Computed values

| compound | space group | theory | remark | total energy with respect to the I4/mmm structure [meV/atom] |
|---|---|---|---|---|
| HfPd2Cu | P4/mmm, #123 | TPSS | doubtful: it includes the strain energy of another functional's geometry | 83.97 |